First-principles data

When a Zr_{Si}-S_{O} pair in low quartz (SiO2) (defect charge +3, C1 point symmetry) is calculated with HSE06 at r2SCAN's lattice, the S–O bond length at the defect is 1.583 angstrom.